DFT-HSE06 run on trigonal Te [P3121], Cl on Te's site finished: distance from the Cl atom to its nearest neighbour, Te (charge +1) = 2.70 Å, displacement of the Cl atom from the lattice site (charge +1) = 0.72 Å, distance from the Cl atom to its nearest neighbour, Te (charge 0) = 2.50 Å, displacement of the Cl atom from the lattice site (charge 0) = 0.66 Å, distance from the Cl atom to its nearest neighbour, Te (charge -1) = 2.47 Å, displacement of the Cl atom from the lattice site (charge -1) = 0.81 Å